Calculated properties

| Formula | Symmetry | Case | Functional | Remark | Formation energy per atom [eV atom⁻¹] |
|---|---|---|---|---|---|
| Mg2ZnP2 | No. 72 | - | hybrid DFT (HSE06) | doubtful: it includes the strain energy of another functional's geometry | -0.51 |
| Lu6TaO12 | No. 148 | - | MACE-MPA-0 (machine-learned potential) | - | -3.64 |
| In3AlNP3 | No. 156 | - | DFT (r2SCAN) | - | -0.27 |
| SnZnGe2O6 | No. 146 | R3 order with 29% unlike pairs | GAM | doubtful: it includes the strain energy of another functional's geometry | -1.15 |
| ZrWMo2S8 | No. 187 | - | rev-vdW-DF2 | - | -1.07 |
| Mg2CdGeS4 | Cm | - | DFT (LDA) | doubtful: it includes the strain energy of another functional's geometry | -0.98 |
| barium stannate (BaSnO3) | No. 166 | - | TPSS | doubtful: it includes the strain energy of another functional's geometry | -2.18 |
| Ba2IrN6 | No. 225 | - | hybrid DFT (HSE06) | - | 1.69 |